crystal & space group & functional & result \\
\hline
tetragonal Cu4Ge3SnY2 & P-4m2 & hybrid DFT (HSE06) & computed band gap Eg 0.00 eV \\
Ag2SnSeS2 & Cmc21 & r²SCAN+rVV10 & valence-band separation Ev1 − Ev2 0.00 eV \\
orthorhombic B10Rh14Sr5 & Fmmm & DFT (r2SCAN) & L* 74; a* 0.00; b* (CIELAB color) 6; chroma C* 6 \\
monoclinic B4EuGa3O12 & C2 & DFT (r2SCAN) & average volume per atom 9.7 Å³/atom \\
cubic CoGeLiTi & F-43m & r²SCAN + spin-orbit coupling & valence-band spin splitting Δv 0.00 meV; valence-band linear Rashba/Dresselhaus spin-splitting coefficient 0.06 eV Å; conduction band spin-splitting energy 0.00 meV \\
La2CrO5 & Pnma & r²SCAN+U & magnetic moment per atom 0.00 Bohr magnetons per atom \\
Pb2EuI6 & R-3m & r²SCAN+rVV10 & electron DOS effective mass 0.52 m_e; effective density of states in the conduction band at 300 K 9.4e+18 cm^-3; ΔE to next CB (same spin) 0.08 eV; exchange splitting between the conduction band minima of the two spin channels 0.00 eV; hole effective mass mp* 17 m_e; effective hole mass for density of states calculations 7.8 m_e \\
orthorhombic Ga7Y3Zn2 & Cmmm & DFT (r2SCAN) & compression modulus 80 GPa \\
tetragonal Al2NTi6 & I4/mmm & DFT (r2SCAN) & DOS at EF 0.87 per eV per atom \\
W2MnRh9 & P4/mmm & DFT (r2SCAN) & net magnetization 0.27 T; P(EF) 15 % \\
monoclinic Ag8Ga2Zn & C2/m & DFT (r2SCAN) & average volume per atom 16.7 Å³/atom \\
rhombohedral Cs3Ir2O6 & R-3 & DFT (r2SCAN) & average volume per atom 19.8 Å³/atom \\
monoclinic CaInIrZn & C2/m & DFT (r2SCAN) & compression modulus 64 GPa \\
tetragonal CaF4Pd & I4/mcm & DFT (r2SCAN) & compression modulus 86 GPa \\
YAgTeS & R-3m & r²SCAN+rVV10 & B/G ratio 3.18; longitudinal sound velocity 3.99 km/s; transverse speed of sound 1.88 km/s; Debye sound velocity vD 2.11 km/s; Debye temperature 214 K; minimum lattice thermal conductivity κ_min 0.50 W m-1 K-1 \\
CrVO4-type thallic phosphate & - & DFT (r2SCAN) & elastic modulus c44 30.1 GPa; elastic modulus c55 47.8 GPa; elastic modulus c66 29.9 GPa \\